Simulation summary

Q: What does PBE0-D3(BJ)/SMD//B3LYP-D4 give for the aqueous oxidation of the Si-Si bond of Si(SiH3)(OH)2-SiH3 (a cluster model of silicon) by H2O2 with F⁻ (3 extra waters included explicitly, relative to the preassociated etchant at 1 M, multistep oxidation path) (remark: this method missed its lab check)?
A: The ΔG(separated reactants → reactant complex) at 25 °C is 4.4 kJ mol⁻¹, the Gibbs energy of the addition intermediate at 25 °C measured from the isolated reactants is 51.9 kJ mol⁻¹, the ΔG‡ of TS2 measured from the separated reactants at 25 °C (Si–O formation with Si–Si and O–O scission and 2 H transfers) is 46.4 kJ mol⁻¹ and the ΔG_PC relative to isolated reactants (T = 25 °C) is -519.1 kJ mol⁻¹.

Q: What does PBE0-D3(BJ)/SMD//B3LYP-D4 with no outer waters give for the aqueous conversion of [BaF(OH)(H2O)7] (distorted tricapped trigonal prismatic, singlet) to [BaF(OH)(H2O)6] (square antiprismatic, singlet) (balanced by liquid water) (remark: not checked against measurements)?
A: The standard Gibbs free energy change at 25 °C is -19.0 kJ mol⁻¹.

Q: What does ωB97M-V/C-PCM//B3LYP-D4 give for the aqueous cleavage of the Si-Si bond of Si(SiH3)(OH)2-SiH3 (a cluster model of silicon) by water (helped by H3PO4) (3 further explicit waters, etchant at 1 mol/L, an alternative to the lowest path found, associative path) (remark: this method missed its lab check)?
A: The overall free-energy barrier ΔG‡ (25 °C, largest climb from the reactants or any earlier minimum) is 100.7 kJ mol⁻¹.

Q: What does CCSD(T)//PBE0-D3(BJ) give for the gas-phase reaction Hf(NMe2)3(OtBu) → Hf(NMe2)3 + OtBu (remark: not checked against measurements)?
A: The ΔH_diss(298 K) of the bond is 529.0 kJ mol⁻¹.

Task: estimate the PBEsol on r²SCAN geometries result for tungsten diffusion via vacancies in Ti (No. 194) (occupying the Ti lattice site, associated with a missing Ti atom) (remark: not checked against measurements).
Answer: binding energy of the solute–vacancy pair (positive values mean binding) 0.11 eV

Q: What does r²SCAN-D4//ωB97X-D3(BJ) give for gaseous [InBr3]2 (name: indium tribromide dimer) (remark: not checked against measurements)?
A: The ionization energy without geometry relaxation is 9.66 eV, the adiabatic IP (cation undergoes rearrangement) is 9.53 eV, the E(neutral) − E(anion) with both at the neutral equilibrium geometry is 1.66 eV, the EA (adiabatic) is 2.84 eV and the vertical photodetachment energy of the anion is 4.08 eV.

Q: What does HSE06-D3(BJ)//r²SCAN+rVV10 give for the reaction Ru(tmm)(CO)3 → Ru(tmm)(CO)2* + CO (Ru(tmm)(CO)3 = tricarbonyl(trimethylenemethane)ruthenium) at a full inhibitor layer of butanethiol (bound by BuSH + OH* → C4H9S* + H2O; 3.0 per nm²), less one molecule per cell, on hydroxylated monoclinic ZrO2(-111), with 4.5 bridging OH per nm² (1.33 nm² cell) (remark: not checked against measurements; from a constrained structure, not a true saddle; the constraint may raise the top)?
A: The E_TS − E(separated reactants) is 0.85 eV, the activation energy E_a referenced to the adsorbed state is 1.89 eV and the transition-state destabilization by the inhibitor (positive if raised), inhibited minus uninhibited surface at their respective best sites is 0.14 eV.

Task: estimate the HSE06 ΔSCF on r²SCAN+rVV10 geometries result for a surface O atom (bonded to 3 Ti; 2.5 Å below the surface's top heavy atom; one of 6 alike) of bare TiO2 rutile (110) surface.
Answer: O 1s binding energy (referenced to the vacuum level, calibrated to one measured line) 535.48 eV and O 1s CLS relative to the substrate component -0.66 eV

Q: What does HSE06 give for a Ga dangling bond with two As and one O back-bond near the Al2O3/Ga-terminated GaAs(001) interface (0.8 Å into the GaAs from interface 1, the upper cation-terminated (001) face of GaAs against Al2O3, total charge 0, reaction: Ga-H + HF → Ga-F + H2) (remark: one path at one site in one model; the start was held apart, and is no minimum; not checked against measurements)?
A: The E_IS − [E(neutral passivated site) + E(HF, gas)] is 0.94 eV.

Q: What does ωB97M-V/SMD//B3LYP-D4 with no outer waters give for [Sn(C2H4NO2)(H2O)2]⁺ in aqueous solution (distorted seesaw, singlet, ligand bound by 1 amine N and 1 carboxyl O; ligand, in any protonation state: glycinate)?
A: The Sn-O(carboxyl) bond order (Wiberg) is 0.41, the Wiberg bond order of the Sn–N(amine) bond is 0.44, the lowest Wiberg index between tin and an aqua ligand is 0.19 and the maximum Sn–OH₂ Wiberg bond index is 0.33.

Task: estimate the rev-vdW-DF2 result for O2 adsorbed on Ru(0001) with an O precoverage of 5.9 nm⁻² (1.02 nm² of surface per periodic cell) (remark: this method missed its lab check on clean surfaces).
Answer: adsorption energy (negative values indicate binding) -1.96 eV

Q: What does ωB97M-V//ωB97X-D3(BJ) give for the gas-phase ion-pair formation e⁻ + CoCp(NH3) → CoCp⁻ + NH3⁺ + e⁻ (remark: not checked against measurements; a structure keeps a stray imaginary mode)?
A: The 0 K thermochemical limit for the reaction is 10.75 eV.

Task: estimate the r2SCAN result for the fluorine-on-oxygen substitutional defect in InGaZnO4 (amorphous, low density, 4.75 g/cm³) (charge: +1, species: fluoride, F neighbors: Ga 1.86 Å, Zn 2.08 Å) (remark: a learned potential made the glass).
Answer: maximum harmonic wavenumber ν̃_max of the defect atoms, host held fixed 457 1/cm and Bader partial charge on that fluorine -0.78 e

Q: What does LC-ωPBE-D3(BJ)/SMD//B3LYP-D4 give for the aqueous cleavage of the Ti-O bond of Ti(OH)2F-OTi(OH)3 (a cluster model of TiO2) by HCl (3 further explicit waters, etchant at 1 mol/L, its parts already together, a path on which the metal first binds the new group) (remark: this method missed its lab check; the change with temperature is unreliable; the metal has fewer neighbors than in many solids, so may react far more easily than its film; the metal may hold too few waters; ωB97M-V's barriers on metals are below measured ones; forms with a further bridge, which can be much lower, were left out)?
A: The per-bond log10 TST rate (rate in s⁻¹) for 1 M preassociated etchant at T = 80 °C is 8.5.

Q: What does HSE06 give for the indium self-interstitial in zinc-blende InP (No. 216) (charge +2, spin 1/2, about Td symmetry, nucleus: P with 4 In at 2.55 Å, 10.55 Å from the atom with the most spin, mean of 12 alike)?
A: The net spin within the atom's Voronoi cell is 0.003 electrons and the p-orbital spin population in the atom's PAW sphere is 0.002 electrons.

Task: estimate the r2SCAN result for a Ga atom (bonded to 4 O; 3.26 Å from the defect) at interstitial H (charge -1; as a hydroxyl; nearest metals Zn at 2.3 Å, Zn at 2.4 Å, Ga at 2.6 Å, Ga at 2.6 Å and Ga at 2.9 Å) in a-Ga-Zn-O (cation ratio Ga:Zn = 1:2) (remark: not checked against measurements; a learned potential made the glass; metals trap two of the electrons, and in HSE06 such forms are almost never as stable as charge +1; without the cell's charged background, about 0.2 eV higher per unit of positive charge; with the core hole its sign may differ).
Answer: initial-state ΔBE(Ga 1s) vs. the Ga mean in the defect-free film -0.34 eV and initial-state chemical shift of the Ga 1s XPS binding energy from the same atom's defect-free value -0.10 eV

Q: What does rev-vdW-DF2 give for 2% biaxially compressed free-standing ML 2H-WSe2 containing one C_Se defect?
A: The most stable charge state for E_F at midgap is 0.00 e.

Task: estimate the ωB97X-D3(BJ) result for gaseous nHexNH2 (name: hexylamine).
Answer: Hirshfeld partial charge on the CH3 unit 0.00 e, lowest sum of Hirshfeld atomic charges over one CH2 group 0.00 e, most positive stockholder (Hirshfeld) charge on a single CH2 moiety 0.04 e and Hirshfeld partial charge on the NH2 unit -0.05 e

Task: estimate the PBEsol result for BaOs4Sb12 (Im-3) (r2SCAN structure).
Answer: specific Sharvin conductance, (001) plane 0.220 ×10¹⁵ S/m², specific Sharvin conductance, (110) plane 0.227 ×10¹⁵ S/m² and specific Sharvin conductance, (111) plane 0.230 ×10¹⁵ S/m²

Task: estimate the RPBE on r²SCAN+rVV10 geometries result for Cs adatom on free-standing O-doped 1H-MoS2 monolayer (one upper-face S replaced by O) (remark: not checked against measurements).
Answer: energy barrier for penetration through the sheet from above, measured from the landing site 13.65 eV and through-sheet diffusion barrier from below, starting at the landing site 13.31 eV

Q: What does ωB97M-V//r²SCAN+rVV10 with a CCSD(T) cluster correction give for the reaction H* + H* → H2(g) (recombinative desorption) with one atom from each of two neighbouring top atoms that aren't dimerised (SiH-H and SiH-H) on H-terminated Si(001)-(2×1) under +3.0% in-plane strain (cell cross-section 2.51 nm² parallel to the surface) (remark: not checked against measurements)?
A: The energy of reaction to the separated products is 0.34 eV, the reaction energy ΔE before by-product desorption, products adsorbed is 0.31 eV and the E_des of the gaseous product is 0.02 eV.

Q: What does PBEsol + defect scattering theory give for platinum replacing molybdenum in MoSi2 (No. 139) (remark: not checked against measurements; only the initial slope, as a whole at.% may add far less; may not be converged with the cell's size)?
A: The average residual resistivity per at.% over crystal directions, dilute limit is 140 μΩ cm per at.%.

Task: estimate the harmonic transition-state theory on rev-vdW-DF2 result for hydrogen transfer from adsorbed N2H4 to the N-terminated ε-TaN(10-11) surface to form adsorbed NH2NH (remark: this method missed its lab check on barriers).
Answer: lg(k_fwd/s⁻¹) at 200 °C 9.5, lg(k_fwd/s⁻¹) at 300 °C 10.1, lg(k_fwd/s⁻¹) at 400 °C 10.6, log10 of the backward rate constant in site⁻¹ s⁻¹ at 300 °C and unit coverages -3.6 and log10 γ at 300 °C, γ = reaction probability per gas-surface collision 0.0

Q: What does ωB97M-V//ωB97X-D3(BJ) give for the reaction TeO2(OH)2(g) + e⁻ → TeO2(OH)(g) + OH⁺(g) + 2e⁻ (remark: not checked against measurements)?
A: The 0 K thermochemical limit for the reaction is 15.64 eV.